Calculated properties

- zinc metatitanate (ZnTiO3) (R32): RPA@r²SCAN relative energy taking the R-3 atomic ordering with 25% unlike-species pairs as zero 46.67 meV atom⁻¹